r2SCAN+rVV10 predicts that rhombohedral Cs4Y3PaS8 in #166 has a density of states at the Fermi level of 0.45 per eV per atom.